formula & space group & system & method & remark & highest Γ-point phonon frequency [cm⁻¹] \\
\hline
Ti$_4$LiAg & P4/mmm & - & MACE-MPA-0 (machine-learned potential) & without LO-TO splitting & 311 \\
H5NBr2 & Imm2 & - & vdW-DF3-opt2 & without LO-TO splitting & 3170 \\
BaLaIr$_2$Ge$_6$ & Amm2 & using the BaSrIr$_2$Ge$_6$ cell parameters & DFT-PBEsol & without LO-TO splitting & 256 \\
InGaBAlP4 & Pm & -1.2% uniaxial strain along [001] & DFT-HSE06 & without LO-TO splitting & 651 \\